Simulation summary

DFT-r2SCAN gives ScHfNb2C4 (R3m, #160) a formation energy per atom of -0.78 eV per atom.
derived from a search for surface states (r2SCAN) gives SrMg2Sb2 (P-3m1, #164) a surface-to-bulk band gap ratio (semilocal DFT) of 100 %.
DFT-r2SCAN predicts that CoTh2N3 (Immm, #71) has a V/N of 14.1 Å³/atom.
r2SCAN+rVV10 predicts that Bi10Te3 (R-3m, #166) has a V/N of 35.4 Å³/atom.
DFT-r2SCAN gives LaMgGa4 (P6/mmm, #191) an E_surf for the lowest-energy termination of the most easily formed face of 0.82 J/m^2 and a WF of the most easily formed facet in its most stable termination of 3.83 eV.
r2SCAN+rVV10 gives a neutral Sn vacancy in Sn3S4 (C2/m) a total magnetic moment difference (cell with one vacancy minus perfect cell) of 0.00 μB.
r2SCAN+rVV10 gives a La3TlO(110) slab (Pm-3m, #221) a WF of 2.80 eV.
r2SCAN+rVV10 predicts that a PaB4(111) slab (P4/mbm, #127) has a surface formation energy of 2.74 J/m^2.
DFT-r2SCAN gives a Sr2Pd2Sb(201) slab (C2/c, #15) a WF of 2.88 eV.
RPBE gives a BiIn3Se2(110) slab (I4/mmm, #139) a WF of 4.09 eV.
r2SCAN+rVV10 gives cubic perovskite potassium bismuthate a bulk elastic modulus of 114 GPa.
DFT-HSE06 predicts that BaBiO3 (barium bismuth oxide) (R3, #146) has a theoretical smallest direct band-gap energy Eg,dir of 2.84 eV.
DFT-r2SCAN gives B2 WMo (Pm-3m, #221) a V/N of 15.8 Å³/atom.
r2SCAN+rVV10 gives GdV2O4 (Pnma) a formation energy per atom of -2.99 eV per atom.
HSEsol predicts that Mg16Sn16BiAs16P15 (C2, #5) has a V/N of 26.0 Å³/atom.
DFT-r2SCAN gives NaPd2H2 (I4/mmm) a density of 5.75 g cm⁻³, an energy above the convex hull of competing phases of 53 meV/atom, a cohesive energy Ec of 2.99 eV per atom and an electronic DOS g(EF) of 0.17 per eV per atom.